Calculated properties

monoclinic BaCaCd$_4$Sb$_4$ in P2/m by DFT (PBE) → minimum first-shell coordination distance d$_{min}$ of Ca 3.299 Å, maximum distance from Ca to its first-shell neighbors 3.415 Å
CaTiCd4Sb4 in P2/m by DFT (PBEsol) → minimum first-shell coordination distance d$_{min}$ of Ca 3.150 Å, maximum distance from Ca to its first-shell neighbors 3.799 Å